Compound  Symmetry  Method  Volume per atom [Å^3/atom]
RhCo6Pt  P-6m2  PBEsol  11.5
half-Heusler HfPtPb  -  r2SCAN  22.1